{"formula": "TaPNCl7", "sg": "P21/c", "xc": "r²SCAN+rVV10 shifted to the HSE06 gap", "onset of direct absorption at 1 per μm [eV]": 4.45, "calculated onset above band gap [eV]": 0.03, "onset of direct absorption at 10 per μm [eV]": 4.67, "direct absorption at 589 nm [per μm]": 0.00, "efficiency of an ideal solar cell 0.5 μm thick by direct absorption [%]": 0.0}
{"formula": "CsCaCo₂Cl₈ (cesium calcium cobalt chloride)", "sg": "P1̄", "xc": "r²SCAN+U+rVV10", "distance to the next valence band of its spin [eV]": 0.18}
{"formula": "LaAu3Ga7", "sg": "R-3c", "xc": "r²SCAN", "volume [Å³/atom]": 18.8}
{"formula": "intermetallic Sc₂CuZn", "sg": "P4/mmm", "xc": "r²SCAN", "nearest neighbours (Sc–Cu) [Å]": 2.81, "nearest neighbours (Sc–Zn) [Å]": 2.88}
{"formula": "intermetallic Sr₃Au₂Ga₃", "sg": "Cmcm", "xc": "r²SCAN", "width of hyperbolic range [eV]": 0.00, "mean interband ε2 from 800 to 2500 nm": 34}
{"formula": "intermetallic Sc₄Rh₂PdAg", "sg": "R3̄m", "xc": "r²SCAN", "electrons per atom (filled shells, Sc 3d)": 1.8, "band centre from the Fermi level (filled shells, Sc 3d) [eV]": -2.37, "electrons per atom (filled shells, Rh 4d)": 8.5, "band centre from the Fermi level (filled shells, Rh 4d) [eV]": -2.68, "electrons per atom (filled shells, Pd 4d)": 9.3, "band centre from the Fermi level (filled shells, Pd 4d) [eV]": -3.90}
{"formula": "intermetallic ScZrAg", "sg": "Cmcm", "xc": "r²SCAN", "absorption of a small sphere in water (400 to 700 nm) [μm²/μm³]": 16, "absorption of a small sphere in water (700 to 1350 nm) [μm²/μm³]": 4.8}
{"formula": "Fe2Ni6Cu", "sg": "C2/m", "xc": "r²SCAN", "states at the Fermi level per eV per atom of its element (Fe 3d)": 0.49, "states at the Fermi level per eV per atom of its element (Ni 3d)": 0.68, "states at the Fermi level per eV per atom of its element (Cu 3d)": 0.16}